Calculated properties

compound & symmetry & system & theory & remark & result \\
\hline
alpha-quartz silica & - & Cu_i–C_O center, charge 0, spin 1/2, about C1 symmetry, nucleus: C with 2 Si at 1.76 Å and 1 Cu at 1.82 Å, part of the defect and with the most spin & DD-PBE0 on HSE06 geometries & - & isotropic ¹³C hyperfine coupling a 76.7 MHz; axial ¹³C hyperfine coupling b (A∥ = a + 2b) 61.8 MHz; net spin on the atom (in its Voronoi cell) 0.753 electrons \\
amorphous 1:3:6 indium-gallium-zinc oxide & - & O atom (of a hydroxyl; neighbours Ga at 1.99 Å (which has 4 O), Zn at 2.03 Å (4 O), Zn at 2.15 Å (4 O); H at 0.969 Å; 0.97 Å from the defect) at interstitial H (charge +1; as a hydroxyl; nearest metals Ga at 2.4 Å, Zn at 2.4 Å, Zn at 2.6 Å, Ga at 3.2 Å and Zn at 3.4 Å) & r²SCAN ΔSCF & a learned potential made the glass; without the cell's charged background, about 0.2 eV higher per unit of positive charge & core-level O 1s binding-energy shift (relative to its element's mean in the defect-free film) 2.03 eV \\
a-InGaZnO4 (cooling rate 3 K/ps) & - & O atom (bonded to 2 Ga and 2 Zn; 2.98 Å from the defect) at interstitial H (charge -1; as H on metal; nearest metals Zn at 1.6 Å, Zn at 1.8 Å, Ga at 3.0 Å, Zn at 3.4 Å and Zn at 3.4 Å) & DFT-r2SCAN & not checked against measurements; a learned potential made the glass; usually not the lowest form at this charge; includes a lasting rearrangement of the glass; without the cell's charged background, about 0.2 eV higher per unit of positive charge; with the core hole its sign may differ & initial-state O 1s binding-energy shift (relative to its element's mean in the defect-free film) 0.03 eV; initial-state O 1s binding-energy shift (relative to the same atom without the defect) -0.01 eV \\
H-terminated Si(100)-(2×1) (one H per dimer atom) & - & reacted hexafluorobutadiene (split into C4F5 (on Si) and F (on Si)), 0.85 nm⁻² coverage & r²SCAN on r²SCAN+rVV10 geometries & other products may be lower & shift of the vacuum level by the adsorbate (relative to the adsorbate-free surface) 0.26 eV \\
gaseous styrene & - & - & binary-encounter-Bethe (BEB) theory on Hartree-Fock orbitals with an ωB97M-V threshold & not checked against measurements & total electron-impact ionization cross section at 10 eV 0.467 Å²; total electron-impact ionization cross section at 12 eV 1.33 Å²; total electron-impact ionization cross section at 15 eV 2.96 Å²; total electron-impact ionization cross section at 20 eV 6.35 Å²; total electron-impact ionization cross section at 30 eV 11.6 Å²; total electron-impact ionization cross section at 50 eV 16.2 Å² \\
SiHMe3 adsorbed on bare AlN(10-10) & - & molecular adsorption, coverage 1.08 nm⁻² & r²SCAN+rVV10 & not checked against measurements; at best metastable, as a reacted form is lower in r2SCAN+rVV10 & adsorption energy (negative if bound) -1.05 eV \\
gaseous Al(CF3)Cl2⁺ & - & doublet, cation of: dichloro(trifluoromethyl)aluminium & ωB97X-D3(BJ) & - & Hirshfeld charge on the Al atom 0.74 e; Hirshfeld charge on the trifluoromethyl ligand 0.31 e; Hirshfeld charge on each Cl atom -0.03 e; Hirshfeld spin population on the Al atom 0.14; Hirshfeld spin population on the trifluoromethyl ligand 0.77; Hirshfeld spin population on each Cl atom 0.05 \\
the reaction MoO2(CH3)Cl* → MoO2Cl* + CH3* on Mo(110) & - & - & non-spin-polarized r²SCAN+rVV10//rev-vdW-DF2 & the same calculation in rev-vdW-DF2 missed its lab check; these minima needn't be the lowest & forward barrier from the local minimum just before the transition state 0.286 eV; reverse barrier from the local minimum just after the transition state 0.019 eV \\
Cu & Fm-3m & Cr on Cu's site at the top of the slip by 1/6[11-2] on (111) & PBEsol on r²SCAN geometries & not checked against measurements & segregation energy (on the site nearest the fault plane, negative if bound) -0.016 eV \\
a-Si2N2O & - & one N2 molecule, diffusion bottleneck of a single cell, ring with 5 Si, 4 N and 1 O, center 1.87 Å from the nearest atom of the guest-free host, shortest contact d(N–O) = 2.18 Å & r²SCAN+rVV10 & a learned potential made the glass; for the intact gas, which may also react with the glass & length of the hop over the barrier 6.1 Å; largest net move of an atom of the glass in the hop over the barrier 0.3 Å; barrier of that single hop from its shallower side (at coarser settings) 3.37 eV; barrier of that single hop from its deeper side (at coarser settings) 4.62 eV \\
bare Pt(111) & - & reaction MoO2Cl2 → MoOCl2* + O* (dissociative adsorption), 1.07 nm² cell & transition-state theory on RPBE//r²SCAN+rVV10 & r2SCAN+rVV10 missed its lab check on barriers; its electronic state is in doubt; other bonds change too & log10 of the rate of crossing the barrier in s⁻¹ (from the gas at 1 Torr, per free site, 100 °C) -21.3; log10 of the rate of crossing the barrier in s⁻¹ (from the gas at 1 Torr, per free site, 200 °C) -16.8; log10 of the rate of crossing the barrier in s⁻¹ (from the gas at 1 Torr, per free site, 300 °C) -13.8; log10 of the rate of crossing the barrier in s⁻¹ (from the gas at 1 Torr, per free site, 400 °C) -11.7 \\
Si-substituted wurtzite Al0.75Sc0.25N (cation-site fraction 12.5%) with compensating cation vacancies (cation-site fraction 4.17%) & - & fully relaxed, single Al28Sc12Si6N48 SQS, single domain & DFT-PBEsol & not checked against measurements & elastic constant C11 292 GPa; elastic constant C12 138 GPa; elastic constant C13 113 GPa; elastic constant C33 224 GPa; elastic constant C44 97 GPa \\
AlCpI2 adsorbed on Al/Rh-terminated RhAl(110) & - & - & detailed balance with unit sticking on rev-vdW-DF2 & this method missed its lab check on binding energies; some starts fell apart, so it may be short-lived & log10 of the desorption rate constant in s⁻¹ (200 °C) -14.1; log10 of the desorption rate constant in s⁻¹ (300 °C) -8.3; log10 of the desorption rate constant in s⁻¹ (400 °C) -4.2 \\
BN & F-43m & F on N's site, neutral, 1e20 defects/cm³ & PBEsol (partly with r²SCAN force constants) + T-matrix and Boltzmann transport & the same calculation in r2SCAN missed its lab check; from a small supercell, whose images affect the defect strongly; rough, as a distortion around the defect is nearly unstable & lattice thermal conductivity at 300 K (with only the defect's mass change) 814 W/(m K); lattice thermal conductivity at 300 K (with only the defect's force-constant change) 387 W/(m K) \\
reaction Ta(NH)* → Ta* + NH* on N-terminated ε-TaN(10-11) & - & - & rev-vdW-DF2 & the saddle has no imaginary mode on a rigid slab; the barrier may be far too high, as the path may not begin at the reactant's lowest pose & Ta-N distance in the transition state (breaking bond) 3.24 Å; net Bader charge on the adsorbate in the transition state -0.24 e; zero-point correction to the forward barrier -0.02 eV \\
nickel monosilicide (NiSi) & Pnma & P at a vacancy trap on the Ni sublattice, P coordinated by 5 Ni and 3 Si, one Si displaced from its lattice site onto the Ni sublattice & r²SCAN+rVV10 on rescaled r²SCAN geometries & not checked against measurements & binding energy of interstitial P to the vacancy (positive if they attract, without zero-point energy) 2.02 eV; binding energy of interstitial P to the vacancy (positive if they attract, with zero-point energy from r2SCAN) 2.03 eV \\
Al3YN4 & Cm & Ti_Y, ordered alloy & DD-RSH-CAM & this method missed its lab check on levels & emission width at 300 K (hole capture at charge 0) 0.69 eV \\
silicon dangling bond with two N neighbors and one O neighbor, near the interface between Si(001) and Si2N2O & - & 3.5 Å into the amorphous Si2N2O from interface 1, total charge 0, reaction: Si-H + H2O → Si-OH + H2 & HISS + transition-state theory with a kT/h prefactor & one path at one site in one model; not checked against measurements & log10 of the zero-point-corrected forward rate per second (at 125 °C) -8.6; log10 of the zero-point-corrected forward rate per second (at 400 °C) 0.4; log10 of the zero-point-corrected reverse rate per second (at 125 °C) -11.9; log10 of the zero-point-corrected reverse rate per second (at 400 °C) -1.5 \\
silicon carbide (SiC) & P6_3mc & one V atom in place of Si at a (4,4) stacking fault (quadruple Shockley type) on the (0001) plane, 4H polytype, Zhdanov symbol read towards the Si-terminated face, charge state q = +1 & r²SCAN (VASP) & - & Bader charge of V (on the site nearest the fault plane) 1.7 e; shortest V-C distance (on the site nearest the fault plane) 1.910 Å; displacement of V off its site (on the site nearest the fault plane) 0.01 Å; Bader charge of V (far from the fault) 1.7 e; shortest V-C distance (far from the fault) 1.922 Å; displacement of V off its site (far from the fault) 0.04 Å \\
titanium disilicide (TiSi2) & Fddd & vacancy-mediated gold diffusion, on the Si sublattice, in a pair with one Si vacancy, cell setting with a < b < c & RPBE on r²SCAN geometries & not checked against measurements; activation energies built on it missed their lab check & migration barrier (within the (001) plane) 1.23 eV; upper bound on the migration barrier (in all three dimensions) 1.25 eV; top of the highest hop in which the guest moves (above the lowest guest-vacancy pair) 0.99 eV \\
gaseous ZnF(OH)⁻ & - & doublet, anion of: fluoro(hydroxo)zinc & ωB97X-D3(BJ) & - & zero-point energy 0.369 eV \\
pair of neutral Ar and Te atoms in vacuum & - & lowest unrestricted SCF solution located & scalar-relativistic LDA & unlike r2SCAN's & net number of unpaired spins (0.3 Å apart) 0.00; net number of unpaired spins (0.6 Å apart) 2; net number of unpaired spins (0.9 Å apart) 0.00 \\
reaction AlH(CH3)2* → AlH(CH3)* + CH3* on Al/Ni-terminated NiAl(110) precovered with 8.5 CO per nm² & - & surface cell area 0.94 nm² & RPBE//rev-vdW-DF2 & the layer rearranges into a higher form than its reference, and a lower one may exist & reverse activation barrier from the separately adsorbed products 0.19 eV \\
2H-MoSe2 (P63/mmc) doped on the Mo site to Nb/(Nb + Mo) = 12.5% (2.0×10²¹ cm⁻³) & - & regular array of neutral impurities in a bulk layered crystal clamped at its undoped r2SCAN+rVV10 lattice & r²SCAN+rVV10 & not checked against measurements; rough, as the carriers share unlike valleys & mean linear lattice strain if the cell were freed 0.130 %; lattice strain along c if the cell were freed -1.082 %; lattice strain perpendicular to c if the cell were freed 0.736 %; linear lattice strain per dopant density 0.64 Å³; calculated change in the band gap from the dopants' lattice strain alone -0.066 eV \\
gas-phase dissociative ionization e⁻ + SiMe3(iPr) → SiMe3 + iPr⁺ + 2 e⁻ & - & - & ωB97M-V//ωB97X-D3(BJ) & not checked against measurements & thermochemical threshold energy at 0 K 10.92 eV \\
gaseous Os(CO)3 & - & - & ωB97M-V//PBE0-D3(BJ) & - & ground-state spin multiplicity 1 \\
amorphous MoO3 with 4.1 OH per nm² (a model of molybdenum's native oxide) & - & reaction O-H* + Ru(chd)(CO)3 → O-Ru(CO)3(chd·H)* (Ru(chd)(CO)3 = tricarbonyl(1,3-cyclohexadiene)ruthenium), 1.46 nm² cell, gas at 10 Pa & transition-state theory on r²SCAN+rVV10 & this method missed its lab check on sticking probabilities; an electron probably moves on adsorption; one patch of a glass that a learned potential made; with estimated vibrations & Arrhenius activation energy of the reaction from the adsorbed state (250 °C) 0.85 eV; log10 of the prefactor of the reaction from the adsorbed state in s⁻¹ (250 °C) 12.6; log10 of the rate constant of the reaction from the adsorbed state in s⁻¹ (250 °C) 4.4; log10 of the forward rate per site in s⁻¹, ignoring the reverse reaction (250 °C) -1.0 \\
gas-phase dissociation W(iPr)Cl5 → W(iPr)Cl4 + Cl & - & - & B2GP-PLYP-D3(BJ)//ωB97X-D3(BJ) & not checked against measurements & bond dissociation energy at 0 K 2.11 eV \\
gaseous CrO2H2⁺ & - & doublet, rearranged, cation of: dihydridodioxochromium & ωB97X-D3(BJ) & - & shortest Cr-O distance 1.498 Å; shortest Cr-H distance 1.531 Å \\
monoclinic hafnium oxide & - & P_O, O site type: 4 × Hf at mean 2.20 Å, spin polarization 0 μB at q = +5 and 1 μB at q = +4, metastable minimum used for q = +5 & DFT-HSE06 & it has rearranged away from the named sites; one charge is never the lowest (negative U); an unsure charge correction; one vibration describes it poorly; the host also self-traps holes; such barriers missed their lab check, and real ones can be far lower & classical capture barrier from the configuration-coordinate curves (hole capture at charge +4) 0.01 eV; Marcus capture barrier (hole capture at charge +4) 0.00 eV \\
bare MgO(100) & - & surface Mg atom (bonded to 5 O, and to N of the adsorbate; level with the adsorbate-free surface's top heavy atom) beside intact adsorbed aniline, coverage 0.71 per nm² & r²SCAN ΔSCF on r²SCAN+rVV10 geometries & - & core-level Mg 2p3/2 binding-energy shift (relative to the substrate's own line) 0.40 eV; initial-state part of the Mg 2p3/2 shift (relative to the substrate's own line) 0.27 eV; final-state (screening) part of the Mg 2p3/2 shift (relative to the substrate's own line) 0.13 eV \\
hydroxylated (0001) surface of α-Al2O3 with a bridging OH density of 15.3 nm⁻² & - & Al atom (in C2H6AlO3; bonded to 2 C and O, and to 2 O of the surface) of the adsorbed product of the step O-AlMe2* + O3 → O-AlMe(CH2-OOOH)* (earlier: AlMe3 monomer binds at O-H and loses Me as CH4), 0.73 nm⁻² coverage & HSE06 ΔSCF on r²SCAN+rVV10 geometries & its lab check passed, but had no case like this; its calibration, in a metal, may not carry over; the product may have lower forms & core-level Al 2p3/2 binding energy (from the vacuum level of the adsorbate-free surface, calibrated to one measured line) 77.22 eV \\